First-principles data

[DFT (PBEsol)] Co7Rh (P-6m2, hexagonal): S-wave velocity of the polycrystalline material = 3.478 km/s, θD from the mean sound velocity = 521.1 K
[DFT (PBEsol)] Fe2AsTe (P63/mmc): S-wave velocity of the polycrystalline material = 2.385 km/s, θD from the mean sound velocity = 321.8 K